Calculated properties

| compound | system | theory | remark | result |
|---|---|---|---|---|
| gas-phase dissociative ionization e⁻ + Sn(OMe) → Sn⁺ + OCH3 + 2 e⁻ | - | ωB97M-V//ωB97X-D3(BJ) | not checked against measurements | thermochemical onset at 0 K 10.12 eV |
| N on O's site in amorphous In-Ga oxide (In:Ga = 1:2) | charge -1, as a nitride ion, with N bonded to Ga at 1.88 Å, Ga at 1.89 Å, Ga at 2.06 Å, Ga at 2.14 Å | r2SCAN meta-GGA | a learned potential made the glass | harmonic wavenumber of the highest localised defect vibration (host immobilised) 778 1/cm; Bader charge on that N atom -1.62 e |
| near-interface N dangling bond back-bonded to three Ga for SiO2 on polar GaN faces | 0.8 Å into the GaN from interface 2, the N face, (000-1), of GaN against SiO2, total charge +1, reaction: N-H + H on an anion → bare N + H2 | HSE06 hybrid DFT | one path at one site in one model; not checked against measurements | E(initial) − E(neutral DB) − E(H2, gas) − E(hole at GaN VBM) -4.92 eV |
| amorphous SiO2 film on amorphous InGaZnO4 | Zn atom (bonded to 4 O at 1.95 to 2.09 Å; 6.3 Å into the amorphous InGaZnO4 from the interface) in a stack | HSE06 hybrid DFT | one small model of the interface | IAO atomic charge of zinc in the electronic ground state 1.52 e |